## scandium ruthenium silicide (Sc2RuSi2) (C2/m, No. 12)
r2SCAN results
Sc RMS displacement per axis at 0 K: 0.046 Å
Ru RMS displacement per axis at 0 K: 0.033 Å
Si RMS displacement per axis at 0 K: 0.047 Å

## barium vanadium oxide (BaVO3) (P1, No. 1)
r²SCAN+U results
Ba RMS displacement per axis at 0 K: 0.036 Å
V RMS displacement per axis at 0 K: 0.039 Å
O RMS displacement per axis at 0 K: 0.057 Å

## ThNF (thorium nitride fluoride) (R-3m, No. 166)
r2SCAN results
Th RMS displacement per axis at 0 K: 0.026 Å
N RMS displacement per axis at 0 K: 0.054 Å
F RMS displacement per axis at 0 K: 0.062 Å

## BiCu2O2(AsO4) (Pnma)
r2SCAN results
Bi RMS displacement per axis at 0 K: 0.032 Å
Cu RMS displacement per axis at 0 K: 0.041 Å
As RMS displacement per axis at 0 K: 0.035 Å
O RMS displacement per axis at 0 K: 0.059 Å

## B2 NdTl
r2SCAN results
Nd RMS displacement per axis at 0 K: 0.041 Å
Tl RMS displacement per axis at 0 K: 0.041 Å

## K3VS4 (tripotassium tetrathiovanadate) (Pnma, No. 62)
r²SCAN+rVV10 results
K RMS displacement per axis at 0 K: 0.068 Å
V RMS displacement per axis at 0 K: 0.046 Å
S RMS displacement per axis at 0 K: 0.063 Å

## EuMnSbF (P4/nmm)
r2SCAN results
Eu RMS displacement per axis at 0 K: 0.039 Å
Mn RMS displacement per axis at 0 K: 0.048 Å
Sb RMS displacement per axis at 0 K: 0.039 Å
F RMS displacement per axis at 0 K: 0.065 Å

## ZnIrAsO6 (P-31c, No. 163)
r2SCAN results
Zn RMS displacement per axis at 0 K: 0.044 Å
Ir RMS displacement per axis at 0 K: 0.026 Å
As RMS displacement per axis at 0 K: 0.034 Å
O RMS displacement per axis at 0 K: 0.052 Å

## magnesium mercury selenide (MgHgSe2) (R3m, No. 160)
r²SCAN+rVV10 results
Mg RMS displacement per axis at 0 K: 0.062 Å
Hg RMS displacement per axis at 0 K: 0.050 Å
Se RMS displacement per axis at 0 K: 0.048 Å

## lutetium tungsten oxide (LuWO4) (P2/c, No. 13)
r²SCAN+U results
Lu RMS displacement per axis at 0 K: 0.029 Å
W RMS displacement per axis at 0 K: 0.026 Å
O RMS displacement per axis at 0 K: 0.054 Å

## CaTeO4 (Pbcn)
r2SCAN results
Ca RMS displacement per axis at 0 K: 0.049 Å
Te RMS displacement per axis at 0 K: 0.030 Å
O RMS displacement per axis at 0 K: 0.057 Å

## CaNb2O6 (calcium metaniobate) (C2/m, No. 12)
r2SCAN results
Ca RMS displacement per axis at 0 K: 0.051 Å
Nb RMS displacement per axis at 0 K: 0.033 Å
O RMS displacement per axis at 0 K: 0.059 Å

## thallium lead chloride (TlPb2Cl5) (P21/c, No. 14)
r²SCAN+rVV10 results
Tl RMS displacement per axis at 0 K: 0.049 Å
Pb RMS displacement per axis at 0 K: 0.041 Å
Cl RMS displacement per axis at 0 K: 0.064 Å

## RhNbO4 (P2/c)
r2SCAN results
Rh RMS displacement per axis at 0 K: 0.029 Å
Nb RMS displacement per axis at 0 K: 0.033 Å
O RMS displacement per axis at 0 K: 0.052 Å

## indium gallium nitride (InGa3N4) (P3m1, No. 156)
r2SCAN results
In RMS displacement per axis at 0 K: 0.034 Å
Ga RMS displacement per axis at 0 K: 0.036 Å
N RMS displacement per axis at 0 K: 0.050 Å

## KZnB3O6 (P-1)
r2SCAN results
K RMS displacement per axis at 0 K: 0.061 Å
Zn RMS displacement per axis at 0 K: 0.044 Å
B RMS displacement per axis at 0 K: 0.055 Å
O RMS displacement per axis at 0 K: 0.061 Å

## lanthanum copper oxide (La4CuO7) (C2/m, No. 12)
r2SCAN results
La RMS displacement per axis at 0 K: 0.033 Å
Cu RMS displacement per axis at 0 K: 0.040 Å
O RMS displacement per axis at 0 K: 0.060 Å

## YBi(PO4)2 (I-4m2, No. 119)
r2SCAN results
Y RMS displacement per axis at 0 K: 0.035 Å
Bi RMS displacement per axis at 0 K: 0.030 Å
P RMS displacement per axis at 0 K: 0.039 Å
O RMS displacement per axis at 0 K: 0.058 Å

## gallium aluminum vanadium oxide (GaAl2VO6) (R3, No. 146)
r²SCAN+U results
Ga RMS displacement per axis at 0 K: 0.035 Å
Al RMS displacement per axis at 0 K: 0.042 Å
V RMS displacement per axis at 0 K: 0.036 Å
O RMS displacement per axis at 0 K: 0.049 Å

## pyrochlore Lu2Ru2O7
r2SCAN results
Lu RMS displacement per axis at 0 K: 0.032 Å
Ru RMS displacement per axis at 0 K: 0.029 Å
O RMS displacement per axis at 0 K: 0.053 Å

## delafossite KCeS2
r²SCAN+rVV10 results
K RMS displacement per axis at 0 K: 0.061 Å
Ce RMS displacement per axis at 0 K: 0.036 Å
S RMS displacement per axis at 0 K: 0.054 Å

## LiPr2(CN2)2F3 (C2/c, No. 15)
r2SCAN results
Li RMS displacement per axis at 0 K: 0.103 Å
Pr RMS displacement per axis at 0 K: 0.032 Å
C RMS displacement per axis at 0 K: 0.056 Å
N RMS displacement per axis at 0 K: 0.063 Å
F RMS displacement per axis at 0 K: 0.061 Å

## CsAuCl4 (C2/c)
r²SCAN+rVV10 results
Cs RMS displacement per axis at 0 K: 0.055 Å
Au RMS displacement per axis at 0 K: 0.042 Å
Cl RMS displacement per axis at 0 K: 0.069 Å

## Ge8Te7Se (R3m, No. 160)
r²SCAN+rVV10 results
Ge RMS displacement per axis at 0 K: 0.049 Å
Te RMS displacement per axis at 0 K: 0.040 Å
Se RMS displacement per axis at 0 K: 0.048 Å

## ScIn(PO4)2 (I-4m2, No. 119)
r2SCAN results
Sc RMS displacement per axis at 0 K: 0.040 Å
In RMS displacement per axis at 0 K: 0.032 Å
P RMS displacement per axis at 0 K: 0.038 Å
O RMS displacement per axis at 0 K: 0.055 Å

## tetragonal inverse spinel magnesium orthostannate
r2SCAN results
Mg RMS displacement per axis at 0 K: 0.049 Å
Sn RMS displacement per axis at 0 K: 0.030 Å
O RMS displacement per axis at 0 K: 0.052 Å

## orthorhombic YMnO3 (Pnma)
r²SCAN+U results
Y RMS displacement per axis at 0 K: 0.036 Å
Mn RMS displacement per axis at 0 K: 0.037 Å
O RMS displacement per axis at 0 K: 0.055 Å

## CuCoCrO4 (P4122)
r²SCAN+U results
Cu RMS displacement per axis at 0 K: 0.046 Å
Co RMS displacement per axis at 0 K: 0.033 Å
Cr RMS displacement per axis at 0 K: 0.036 Å
O RMS displacement per axis at 0 K: 0.049 Å

## calcium scandium vanadium oxide (Ca2ScVO6) (P21/c, No. 14)
r2SCAN results
Ca RMS displacement per axis at 0 K: 0.050 Å
Sc RMS displacement per axis at 0 K: 0.041 Å
V RMS displacement per axis at 0 K: 0.040 Å
O RMS displacement per axis at 0 K: 0.057 Å

## bismuth gallium sulfide (Bi3GaS6) (Cmc21, No. 36)
r²SCAN+rVV10 results
Bi RMS displacement per axis at 0 K: 0.040 Å
Ga RMS displacement per axis at 0 K: 0.045 Å
S RMS displacement per axis at 0 K: 0.055 Å

## calcium rhodium phosphide (CaRh2P2) (I4/mmm, No. 139)
r2SCAN results
Ca RMS displacement per axis at 0 K: 0.047 Å
Rh RMS displacement per axis at 0 K: 0.035 Å
P RMS displacement per axis at 0 K: 0.046 Å

## delafossite silver aluminium oxide (R-3m, No. 166)
r2SCAN results
Ag RMS displacement per axis at 0 K: 0.037 Å
Al RMS displacement per axis at 0 K: 0.042 Å
O RMS displacement per axis at 0 K: 0.049 Å